Q: What does r²SCAN give for CaTlInPbCl6 (R3) (cell parameters taken from CaTlInPbBr6)?
A: The hole mass (harmonic mean over directions) is 4.775 m_e.